| compound | case | theory | remark | energy at the top of the minimum-energy path relative to the unreacted neutral site and isolated HCl [eV] |
|---|---|---|---|---|
| O vacancy near the interface of SiO2 on Si0.75Ge0.25(001) strained to Si | 0.9 Å into the Si0.75Ge0.25 from interface 1, total charge 0, reaction: Si-Si + HCl → Si-Cl + H-Si | hybrid DFT (HSE06) | one path at one site in one model; more than one step, with one saddle converged; not checked against measurements | 1.42 |